DFT results

## FeCo3 in I4/mmm, (100) surface, 7.0 Å film
DFT (PBEsol) results
E_surf: 2.93 J/m2

## RhCo2Ni9 in P4/mmm, Au substituting for Rh, 1 in 4
r2SCAN meta-GGA results
N(E) within ~0.4 eV of EF: 1.068 states/eV per atom
spin polarization near EF: -71.39 %
net magnetic moment of the simulation cell (spin only): 46.08 μB
largest atomic spin magnetic moment: 2.067 μB